First-principles data

methylated a-SiO2 (SiOCH model) with 2.8 Si-CH3 and 1.4 OH per nm², reaction O-H* + Ru(chd)(CO)3 → O-Ru(CO)3(chd·H)* (Ru(chd)(CO)3 = tricarbonyl(1,3-cyclohexadiene)ruthenium) at a full inhibitor layer of butylphosphonic acid (bound by BuPO3H2 + OH* → PC4H10O3* + H2O; 0.7 per nm²), 1.45 nm² supercell, gas pressure 10 Pa by transition-state theory on HSE06-D3(BJ)//r2SCAN+rVV10 (remark: not checked against measurements; a higher saddle may lie on the way; an unconfirmed saddle; one patch of a glass that a learned potential made; the slab may have a lower form; with estimated vibrations) -> log10(k/s⁻¹) from the adsorbed state at 250 °C -19.7
monoclinic HfO2 (P21/c, monoclinic), substitutional chromium impurity at the hafnium site (Cr(Hf)), total magnetization (μB): 1 for q = +1, 2 for q = 0 by DFT (r2SCAN) (remark: from an extrapolated curve; such barriers missed their lab check, and real ones can be far lower) -> classical barrier for electron capture at charge state +1 (configuration-coordinate diagram) 2.43 eV